Calculated properties

According to MPB, on r2SCAN with the gap of HSE06, CuMg<sub>2</sub>InSe<sub>4</sub> (No. 8) (gap: HSE06, wavelength: 2000, height: 400) has a minimum pitch between two waveguides at 2000 nm of 1936 nm.